DFT results

With GGA-PBEsol, we obtain for the trigonal MgAs2O6 (11-20) surface (No. 162) (9.6 Å film) a surface formation energy of 1.34 J/m2. Calculations on the neutral point defect Ga_Y (next to 1 O) in monoclinic GaAuY4O (No. 11) (28-atom cell) with r²SCAN yield a N(E) within ~0.4 eV of EF of 0.447 states/eV per atom. With GGA-PBEsol, we obtain for the tetragonal CuPtRhNb (100) surface (No. 119) (3.9 Å film) a workfunction of 5.05 eV. Calculations on rhombohedral AlLaBi2O6 (No. 146) with GGA-PBEsol yield a theoretical energy band gap of 2.78 eV. Calculations on the trigonal ordered AlP0.25As0.25Sb0.5 (11-20) surface (No. 156) (8.3 Å film) with HISS (remark: doubtful: it includes the strain energy of another functional's geometry) yield a surface formation energy of 0.61 J/m2. With r²SCAN, we obtain for the tetragonal ordered ZnS0.8Te0.2 (100) surface (No. 82) (13.0 Å film) an electron affinity of 3.84 eV. Calculations on the neutral point defect Pt_Ti (10-fold site) in rhombohedral NiPtTi2Si2 (No. 160) (24-atom cell) with WC yield a theoretical largest spacing between adjacent energy levels near the Fermi level of 0.508 eV and a theoretical energy separation between the highest filled and lowest empty states of 0.000 eV. Calculations on the point defect Y_Sc in tetragonal In5RhSc (No. 123) (1 in 4) with HSE03 yield a N(E) within ~0.4 eV of EF of 0.293 states/eV per atom. Calculations on the tetragonal Zr3HfCN3 (110) surface (No. 99) (11.4 Å film) with rev-vdW-DF2 yield a workfunction of 2.85 eV. With TASK, we obtain for rhombohedral SnCa3Sr3S8 (No. 166) a theoretical largest spacing between adjacent energy levels near the Fermi level of 2.182 eV and a theoretical energy separation between the highest filled and lowest empty states of 2.182 eV. Calculations on the (010) surface of In2GaAl2As5 (Imm2) (4.1 Å film) with LDA yield an electron affinity of 3.87 eV. With MS0, we obtain for the point defect Ta_Ba in EuGe2-type BaSi2 (16.7% Ta) a N(E) within ~0.4 eV of EF of 0.359 states/eV per atom. Calculations on the monoclinic PbLiCsSe2 (100) surface (No. 12) (7.6 Å film) with r2SCAN+rVV10 yield a valence band maximum below the vacuum level of 4.40 eV. Calculations on neutral antisite vanadium on the manganese sublattice in tetragonal MnW3V4 (No. 123) (32-atom cell) with HSE06 yield a N(E) within ~0.4 eV of EF of 0.628 states/eV per atom. Calculations on the point defect Cu_Zn in tetragonal Zn4RuSc2 (No. 129) (1 in 16) with r2SCAN+rVV10 yield a substitution energy of 0.42 eV. Calculations on triclinic Mn6Ca3S2I16 (No. 1) (far pair) with LDA (remark: doubtful: it includes the strain energy of another functional's geometry) yield an E_int of the pair (< 0 for attraction) of -0.152 eV. With GGA-PBEsol, we obtain for the point defect Rh_Sc in delafossite CuScO2 (No. 166) (1 in 7) a substitution energy of 7.22 eV. With HSE06, we obtain for the (10-10) surface of GdCuCd (P-62m) (6.4 Å film) a N(E) within ~0.2 eV of EF of 0.627 states/eV per atom, a degree of spin polarisation around EF of 34.85 % and a largest atomic spin magnetic moment of 7.464 Bohr magnetons. With GGA-PBEsol, we obtain for rhombohedral Co6Fe3Y2Lu (No. 166) a net magnetic moment μ of 1.07 μB/atom. With HSE06, we obtain for the orthorhombic LuB2C (010) surface (No. 55) (13.5 Å film) (remark: doubtful: it includes the strain energy of another functional's geometry) a surface formation energy of 3.11 J/m2. With GGA-PBEsol, we obtain for a (100) film of Pt2HfScSr (about 9 Å thick, with Au for the outermost Pt) a workfunction of 3.57 eV. With mBEEF, we obtain for the (001) surface of ZrNbSb (I4/mmm) (22.3 Å film) a N(E) within ~0.2 eV of EF of 0.658 states/eV per atom. With GGA-PBEsol, we obtain for Ti substituting for Sc in Sc6TeO12 (R-3) (1 in 12) (remark: doubtful: the cell isn't fully relaxed) a theoretical largest spacing between adjacent energy levels near the Fermi level of 2.077 eV and a theoretical energy separation between the highest filled and lowest empty states of 0.219 eV. With r2SCAN+rVV10, we obtain for the tetragonal Ru3WTi4 (110) surface (No. 123) (6.5 Å film) a N(E) within ~0.2 eV of EF of 0.985 states/eV per atom. With HSE06+D3(BJ), we obtain for a sheet of orthorhombic TaGeTe4 (No. 36) (1 layer) a workfunction of 4.52 eV. Calculations on a sheet of monoclinic ordered PtS1.5Se0.5 (No. 8) (2 layers) with r2SCAN+D3(BJ)+SOC yield a cleavage energy Ecl of 0.47 J/m2. With r²SCAN, we obtain for the monoclinic Co2La2Ge2N (010) surface (No. 12) (3.9 Å film) a theoretical energy band gap of 0.00 eV. With GGA-PBEsol, we obtain for the tetragonal Ga3RhLa (100) surface (No. 107) (6.4 Å film) a surface formation energy of 1.28 J/m2. Calculations on the point defect Co_Ni (site 1 of 3) in tetragonal Ni6Fe5Mn (No. 123) (16.7% Co) with OFR2 yield a N(E) within ~0.4 eV of EF of 0.815 states/eV per atom, a degree of spin polarisation around EF of -57.72 %, a net spin magnetisation per cell of 22.54 Bohr magnetons and a largest atomic spin magnetic moment of 3.542 Bohr magnetons. Calculations on the tetragonal Pt4Sr2Si3 (100) surface (No. 119) (8.3 Å film) with PET-OMAD-S (machine-learned potential) yield a surface formation energy of 1.14 J/m2. Calculations on Cu substituting for Nb in Nb3Te4 (P63/m) (1 in 12) with MACE-MPA-0 (machine-learned potential) yield a substitution energy of 1.45 eV. With HSE06, we obtain for the monoclinic Sn4AuSb (001) surface (No. 15) (8.8 Å film) a theoretical energy band gap of 0.00 eV.